First-principles data

Formula  System  Theory  Remark  Result
bare amorphous Al2O3  surface Al atom (bonded to 3 O, and to F of the adsorbate; 0.2 Å below the adsorbate-free surface's top heavy atom) beside intact adsorbed WF6, coverage 0.90 per nm²  HSE06 ΔSCF on r2SCAN+rVV10 geometries  its lab check passed, but had no case like this; one small patch, and a learned potential made the glass; partly dissociated, with a bond stretched by over 18%; at best metastable, as a reacted form is lower  XPS chemical shift of Al 2p3/2 from the substrate component 0.48 eV
AlN(0001) with 75% OH and 25% H2O on the top-layer Al sites  Al atom (bonded to 3 Cl, and to 3 O of the surface) of intact adsorbed AlCl3, coverage 1.00 per nm²  HSE06 ΔSCF on r2SCAN+rVV10 geometries  not checked against measurements; the slab has an unscreened polarization field; the surface is metastable, as it has a lower form; a bond of the surface opens  EB(Al 2p3/2) − EB(Al 2p3/2 of Al bonded to 3 Cl in gas-phase AlCl3) -3.36 eV